DFT results

At the PBE level, the (100) surface of Pd4S (P-421c) (7.6 Å film) shows an E_surf of 1.3 J m-2.

At the PBEsol level, a neutral oxygen interstitial (Oᵢ) in WO₃ (tungsten oxide) (P4/mmm) (under +2% of biaxial strain in the (001) plane, 32-atom cell, O-rich) shows a formation energy E_f of 3.4 eV.

At the r²SCAN+D3(BJ) level, W4SSe7 (Pm) shows a unit-cell edge length a of 5.680 Å, a cell length b of 3.280 Å and a c-axis lattice parameter of 13.02 Å.

At the PBEsol level, a (0001) surface slab of Ta-Co compound TaCo₃ (about 10 Å thick, with Al for the outermost Co) shows a density of states within about 0.2 eV of the Fermi energy of 0.804 states/eV per atom, a degree of spin polarisation around E_F of -8.45 % and a largest atomic spin magnetic moment of 0.162 μB.